DFT results

- orthorhombic SrCo<sub>2</sub>H<sub>6</sub> (space group Pmma): r²SCAN largest local moment 1.39 Bohr magnetons, net magnetization 0.00 T, abs(P(E<sub>F</sub>)) 0.0 %, FM stabilisation energy against the most favourable competing order -11 meV per magnetic atom